Computed values

PET-OMAD-S (machine-learned potential) gives MgCdHg3S5 in R3m a lowest optical phonon frequency at Γ (imaginary shown as negative) of 19.65 cm-1.

r2SCAN+D3(BJ) predicts that a sheet of Nb2AgF12 in P-1 (1 layer) has a density of electronic states g(E) within roughly 0.2 eV on either side of the Fermi level of 0.376 states/eV per atom.

SOGGA gives the (010) surface of MnFe2Co3 in Cmmm (6.0 Å film) (remark: doubtful: it includes the strain energy of another functional's geometry) a surface energy γ of 2.78 J/m2.

HSE predicts that ordered Sc0.75In0.25N (010) in Pmmn (11.3 Å slab) has a theoretical lowest direct band-gap energy E_dir of 1.983 eV.

r²SCAN gives a neutral oxygen interstitial in RbNaTeBr6 in P312 (27-atom host supercell) a maximum host-atom displacement Δr_max of 1.782 Å.

GGA-PBEsol gives a neutral O interstitial in Sc5Pd4Si6 in C2/m (30-atom cell) a density of electronic states g(E) within roughly 0.4 eV on either side of the Fermi level of 0.360 states/eV per atom.

CAM-B3LYP gives Ga2B3N5 in Cm a theoretical maximum bandgap in the neighbourhood of the Fermi energy of 7.479 eV and a theoretical electronic gap between occupied and empty levels of 7.479 eV.

r2SCAN+rVV10 predicts that GaBNP in P3m1 has a theoretical maximum bandgap in the neighbourhood of the Fermi energy of 0.713 eV and a theoretical electronic gap between occupied and empty levels of 0.713 eV.

rev-vdW-DF2 gives WSeTe in C2/m a density of electronic states g(E) within roughly 0.2 eV on either side of the Fermi level of 0.253 states/eV per atom.

GGA-PBEsol gives substitutional lead on the tin site in Na2SnBr4 in Cmmm (substitution level 1/4) a ΔE_sub of -0.37 eV.

DFT-LDA gives a two-dimensional (2D) nanosheet of Mo2S2SeTe in Pm (3L) (remark: doubtful) an electron affinity of 4.05 eV.

TASK gives the (100) surface of Si in P21/m (14.2 Å film, hydrogen-capped) an ionization potential of 5.09 eV.

r²SCAN predicts that Fe3Pt2 (101) in I4/mmm (7.9 Å slab) has a mean nearest-neighbor separation of 2.519 Å, a film thickness measured between the outermost atomic centers of 7.624 Å and a separation of the closest pair of atoms of 2.423 Å.

r²SCAN predicts that a neutral Ga interstitial in LaYNi4Ga2 in P-6m2 (32-atom cell) has a density of electronic states g(E) within roughly 0.4 eV on either side of the Fermi level of 0.633 states/eV per atom.

r²SCAN predicts that MgYRh4Sb2 (11-20) in R-3m (8.9 Å slab) has a mean nearest-neighbor separation of 2.636 Å, a film thickness measured between the outermost atomic centers of 6.849 Å and a separation of the closest pair of atoms of 2.498 Å.

HSE gives Ta3Ga2N in P4_132 a theoretical VBM–CBM gap of 0.00 eV.

r²SCAN predicts that a (0001) surface slab of Mg4PdZn2 (approximately 7 Å thick, indexed in the ordered unit cell, with In on the outermost Mg sites) (remark: doubtful) has a density of electronic states g(E) within roughly 0.2 eV on either side of the Fermi level of 0.445 states/eV per atom.

r²SCAN gives a (001) surface slab of AgSnMnTe3 (around 9 Å in thickness, indices relative to the ordered structure's axes) a density of electronic states g(E) within roughly 0.2 eV on either side of the Fermi level of 0.234 states/eV per atom, an electron spin polarization in an energy window around E_F of 81.54 % and a maximum spin magnetic moment on a single atom of 4.246 Bohr magnetons.

PET-OMat-S (machine-learned potential) predicts that NiPd3Au3Al in C2/c has an arithmetic mean of the Voigt and Reuss shear moduli of 36.79 GPa, a Young's modulus (Voigt–Reuss–Hill average) of 102.2 GPa, a highest phonon frequency at q = 0 for the cell used in the calculation of 258.4 cm-1, an excess enthalpy over a mechanical mixture of I4/mmm Pd4Au3Al and I4/mmm Ni4Au3Al of 21.70 meV atom⁻¹, a ν_H of 0.388 and a longitudinal acoustic velocity (polycrystalline average) of 3.893 km/s.

GGA-PBEsol predicts that neutral selenium on the lead site in ordered PbSe0.5Te0.5 in I4_1/amd (32-atom simulation cell, with respect to the elemental phases) has a formation energy E_f of 1.96 eV.

r2SCAN+rVV10 predicts that Sc2Bi2Se4TeS in C2/m has an atomic volume of 27.3 Å³/atom.

GGA-PBEsol predicts that substitutional beryllium on the nickel site in B2 NiAl in Pm-3m (substitution level 1/16) (remark: doubtful) has a ΔE_sub of 1.47 eV.

AM05 gives MgCd3S2Se2 (11-20) in R3m (10.5 Å slab) an ionization potential of 5.65 eV.

HSE gives CsCaI3 (10-10) in R-3c (5.0 Å slab) a surface energy γ of 0.12 J/m2.